1. V$_2$SSe$_2$ (P$\bar{3}$m1), at 1 GPa: LDA magnetic moment per atom 0.62 μB per atom
2. Mn6In2CN (P4/mmm), -0.5% biaxial strain in the (001) plane: PBEsol magnetic moment per atom 0.77 μB per atom
3. Bi2RuAlO6 (P4/mmm): r²SCAN magnetic moment per atom 0.13 μB per atom
4. V$_2$Ti$_2$Tl$_2$O$_{11}$ (C2/m): r²SCAN magnetic moment per atom 0.10 μB per atom
5. orthorhombic perovskite CoYO$_3$: r²SCAN magnetic moment per atom 0.00 μB per atom
6. CoFeB$_2$ (P2$_1$/m), +3% uniaxial strain along [100], other dimensions held: LDA magnetic moment per atom 0.27 μB per atom
7. PdFe$_2$ (P$\bar{6}$m2): PW91 magnetic moment per atom 1.91 μB per atom
8. KCrO2 (C2/m): RPBE magnetic moment per atom 0.00 μB per atom
9. Cr$_2$YRbO$_6$ (P4/mmm), spins ferromagnetic: LDA magnetic moment per atom 0.40 μB per atom
10. TiVO4 (Pmn21), +6.75% shear strain between [001] and [100]: PBE+U magnetic moment per atom 0.17 μB per atom
11. Os$_2$RbC$_6$ (Fd$\bar{3}$m), on the lattice of RbOs2O6: r2SCAN+rVV10 (remark: doubtful: the cell isn't fully relaxed) magnetic moment per atom 0.00 μB per atom
12. Ni$_6$FeMn (P4/mmm), -3.6% biaxial strain in the (001) plane, other dimensions held: LDA magnetic moment per atom 1.08 μB per atom
13. FeCoO2 (P4/mmm): LAK (remark: not the ground state) magnetic moment per atom 1.75 μB per atom
14. Ni: LDA (VWN) magnetic moment per atom 0.62 μB per atom [expt.: saturation moment per atom = 0.6 μB (bulk)]
15. half-Heusler ErNiSb (F-43m), -2.25% biaxial strain in the (001) plane: r²SCAN magnetic moment per atom 1.00 μB per atom
16. CoPd (C2/m), -1% biaxial strain in the (100) plane: PBE magnetic moment per atom 1.10 μB per atom [expt.: unstrained CoPd (Fm-3m): saturation moment per atom = 1.16 μB (extrapolated to 0 K and infinite field, magnetic induction)]